Simulation summary

compound, system, functional, remark, "isotropic Ge-73 hyperfine coupling constant of the atom with the largest spin density, charge state +1 [MHz]"
an O vacancy near the interface of GeO2 on Ge(001), "0.9 Å into the amorphous GeO2 from interface 2, at a site bonded to 2 Ge", HSE06, one site in one model; this method missed its lab check, -161.6